First-principles data

Crystal; Space group; Theory; C44 [GPa]; Poisson's ratio from the Hill-averaged bulk and shear moduli; Isotropic aggregate VP [km s⁻¹]; Transverse sound velocity vt of the polycrystalline aggregate [km s⁻¹]; Debye temperature derived from elastic moduli [K]
BeZnTe2; P3m1; PET-OMat-S (machine-learned potential); 24.14; 0.259; 4.061; 2.316; 258.3
Pt3Sn2Pb; R32; PET-OMat-S (machine-learned potential); 37.07; 0.375; 3.270; 1.463; 176.4
Hf2MoNi; P4/mmm; MACE-MPA-0 (machine-learned potential); 43.61; 0.320; 4.152; 2.136; 275.1
Cd2SnS2Se; P3m1; optPBE-vdW; 28.35; 0.312; 4.076; 2.131; 247.9